1. C4H10 (P21/c), -3.6% biaxial strain in the (001) plane: SCC-DFTB+LJ (tight binding) hole effective mass (harmonic mean over directions) 3.755 m_e
2. Ba₂LaBiO₆ (#148): PBEsol lowest ω_opt(Γ) (< 0 if imaginary) 29.63 cm⁻¹
3. RuCo₂Ni (#8), shear strain of +0.75% between the [100] and [010] directions: BLYP DOS within ~0.2 eV of EF 1.444 states/eV per atom, average vF 2.497 10⁵ m/s, spin polarisation of the electronic states near the Fermi level -7.21 %, largest atomic spin magnetic moment 1.274 Bohr magnetons
4. PbS2 (Fm-3m): TM enthalpy of formation 0.22 eV per atom
5. MgCuSTe (#123), at a pressure of 3 GPa: PBEsol DOS within ~0.2 eV of EF 0.400 states/eV per atom, average vF 5.514 10⁵ m/s
6. cadmium zirconate (#62): MACE-MPA-0 (machine-learned potential) Voigt–Reuss–Hill shear modulus 64.94 GPa, VRH Young's modulus 171.8 GPa, ν_VRH 0.323, polycrystalline longitudinal sound velocity 6.251 km/s, polycrystalline transverse sound velocity 3.197 km/s, elastic-constant Debye temperature TD 451.7 K
7. Ti₂HfMoC₄ (#12), +1.5% biaxial strain parallel to (001): v2-sregTM DOS within ~0.2 eV of EF 0.336 states/eV per atom
8. V₆C₃B (#146), same cell size and shape as V₆C₃N: vdW-DF-C09 DOS within ~0.2 eV of EF 0.523 states/eV per atom